Calculated properties

SevenNet-0 (machine-learned potential) predicts that Ca$_3$In$_2$O$_5$Se [P4/mmm] (remark: doubtful: the cell is unstable against strain in DFT) has an elastic constant C11 of 111.3 GPa, an elastic constant C12 of 144.7 GPa, an elastic constant C13 of 51.80 GPa, an elastic constant C33 of 85.70 GPa and an elastic constant C44 of -28.70 GPa. PET-OMAD-S (machine-learned potential) gives Sc$_3$TaSn$_2$ [P-3m1] a shear modulus (Hill average) of 43.22 GPa, a Young's modulus (Hill average) of 111.9 GPa, an elastic constant C11 of 159.9 GPa, an elastic constant C12 of 84.76 GPa, an elastic constant C13 of 36.80 GPa and an elastic constant C33 of 180.2 GPa. MACE-MPA-0 (machine-learned potential) predicts that TaRuCoGa [P-43m] has a volume of 14.0 Å³/atom. r2SCAN+rVV10 gives CrAg$_3$ [I4/mmm] a density of states within about 0.4 eV of the Fermi level of 0.282 states/eV per atom and a largest spin moment on one atom of 4.044 μB. DFT-r2SCAN gives niobium diphosphide [C2/m] ((001) in-plane biaxial strain of +2%) a lattice constant a of 9.049 Å, a lattice constant b of 3.360 Å, a lattice constant c of 7.508 Å, a density of 5.197 g/cm³, a mean distance to the nearest neighbour of 2.478 Å and a shortest distance from P to its first shell of neighbours of 2.210 Å. In the lab, unstrained NbP2 (C2/m) shows a density of 5.392 g/cm³ (X-ray). DFT-r2SCAN gives CaCu$_6$Ge$_2$ [P4/mmm] a bulk modulus of 104 GPa. DFT-HSE06 gives Ba$_2$WTiO$_6$ [Fm-3m] an elastic Debye temperature of 512.5 K. PBEsol+SOC gives EuSrTi$_2$O$_6$ [I-42m] (external pressure of 2 GPa) a calculated band gap of 0.00 eV. TASK gives stillwellite-type barium borophosphate a calculated band gap of 8.48 eV. EAM (force field) predicts that TiPd$_3$Au$_2$ [Cmmm] has a volume of 16.2 Å³/atom. GFN1-xTB (tight binding) gives GaAlP$_2$ [P3m1] (+2% (0001) biaxial strain, out-of-plane dimension fixed) an energy relative to the unstrained cell of 8.976 meV/atom and a mean in-plane stress, positive in tension of 3.116 GPa. DFT-HSE06 gives Mg$_2$Pb$_2$SSe$_3$ [P3m1] a lattice constant a of 4.307 Å, a lattice constant c of 15.55 Å, a density of 4.867 g/cm³ and a mean distance to the nearest neighbour of 2.667 Å. DFT-PBEsol predicts that NpIr2Si2 [P4/nmm] (remark: not the ground state) has a density of states within about 0.2 eV of the Fermi level of 1.864 states/eV per atom, a spin polarisation near the Fermi level of 74.59 % and a largest spin moment on one atom of 3.306 μB. DFT-HSE06 predicts that LaFe$_4$Al$_8$ [I4/mmm] (external pressure of 5 GPa) has a density of states within about 0.4 eV of the Fermi level of 0.309 states/eV per atom, a spin polarisation near the Fermi level of -26.78 % and a largest spin moment on one atom of 2.764 μB. rev-vdW-DF2 predicts that Mg$_3$Sn$_4$GeO$_8$ [Pm] (external pressure of 3 GPa) has a lattice constant a of 6.145 Å, a lattice constant b of 3.364 Å, a lattice constant c of 11.80 Å, a density of 5.101 g/cm³, a mean distance to the nearest neighbour of 2.029 Å and a shortest distance from Mg to its first shell of neighbours of 1.926 Å. DFT-PBEsol predicts that BaCa$_3$Pt$_6$Cu$_2$ [R3m] has a density of states within about 0.4 eV of the Fermi level of 0.476 states/eV per atom. DFT-r2SCAN gives RbLiHgSe$_2$ [I-4m2] a volume of 27.3 Å³/atom. DFT (LDA) gives Pt$_3$NiGe$_4$ [Pm] (remark: doubtful: it includes the strain energy of another functional's geometry) a formation energy of -0.47 eV/atom. DFT-PBEsol gives Ca$_4$PSe$_2$Cl [I4/mmm] an elastic constant C33 of 82.59 GPa, an elastic constant C44 of 24.78 GPa, a Poisson's ratio (Hill average) of 0.227, a longitudinal speed of sound in a polycrystal of 5.276 km/s, a transverse speed of sound in a polycrystal of 3.135 km/s and an elastic Debye temperature of 354.4 K. SevenNet-0 (machine-learned potential) predicts that Y$_4$Ru$_4$Ga [C2/m] has a shear modulus (Hill average) of 21.74 GPa, a Young's modulus (Hill average) of 60.91 GPa, a Poisson's ratio (Hill average) of 0.401, a longitudinal speed of sound in a polycrystal of 4.281 km/s, a transverse speed of sound in a polycrystal of 1.740 km/s and an elastic Debye temperature of 211.5 K. PBEsol+SOC predicts that Ti$_2$MnIr$_2$CoAl$_2$ [P-4m2] has a density of states within about 0.2 eV of the Fermi level of 0.335 states/eV per atom and a largest spin moment on one atom of 0.000 μB. DFT-r2SCAN predicts that GePbC$_2$ [P3m1] has a formation energy of 0.99 eV/atom. DFT-r2SCAN predicts that In2Au2Sn3 [I4/mmm] (+1.5% uniaxial strain along [010], other dimensions held) has a calculated band gap of 0.00 eV. DFT-HSE06 predicts that LuScCu$_2$O$_2$Se$_2$ [P4mm] (-3% uniaxial deformation along [110]) has a calculated band gap of 2.31 eV. DFT-r2SCAN gives wolframite-type manganese molybdate [P2/c] (constrained to the MgMoO$_4$ lattice) a largest spin moment on one atom of 4.332 μB and a median energy of the optical transitions of 2.406 eV. DFT-PBEsol predicts that Mg$_3$Y$_3$Au$_2$Cu [P-62m] ((11-20) in-plane biaxial strain of +2.4%) has a calculated band gap of 0.00 eV. PET-OMat-S (machine-learned potential) predicts that V$_2$MoNi [P4/mmm] has a shear modulus (Hill average) of 73.84 GPa, a Young's modulus (Hill average) of 196.9 GPa, an elastic constant C11 of 302.2 GPa, an elastic constant C12 of 127.5 GPa, an elastic constant C13 of 161.9 GPa and an elastic constant C33 of 264.2 GPa. rev-vdW-DF2 predicts that LuGaAl$_2$O$_6$ [P4/mmm] has a calculated band gap of 0.00 eV. SG4 gives In$_4$NP$_2$As [Pm] ((100) in-plane biaxial strain of -3%) a volume of 22.1 Å³/atom. GFN1-xTB (tight binding) predicts that wurtzite aluminum arsenide [P6$_3$mc] (+2% uniaxial deformation along [0001]) has an energy relative to the unstrained cell of 3.081 meV/atom and a uniaxial stress, positive in tension of 2.274 GPa. PBEsol+DMFT predicts that La$_4$Ni$_4$Ge$_2$AsP [Imm2] has a calculated band gap of 0.00 eV. HSE03 gives SrSi2-type barium disilicide (external pressure of 3 GPa) a calculated band gap of 0.23 eV. Experiment gives BaSi2 (orthorhombic, BaSi2 type, Pnma) at ambient pressure a band gap of 1.3 eV (300 K, indirect; one of two listed values).